Computed values

CH2 on the bare cobalt (0001) surface, associative (non-dissociative) adsorption at 1.19 nm⁻²
functional: rev-vdW-DF2
shortest bond from adsorbate C to surface Co: 1.94 Å

CH2OH adsorbed on the Al/Co termination of CoAl(110)
functional: rev-vdW-DF2
shortest C–Co bond length between adsorbate and surface: 2.00 Å
shortest C–Al bond length between adsorbate and surface: 2.41 Å
shortest H–Co bond length between adsorbate and surface: 1.70 Å
shortest O–Al bond length between adsorbate and surface: 1.99 Å
maximum C-H bond length within the adsorbate: 1.19 Å
C-O bond length of the adsorbed species: 1.54 Å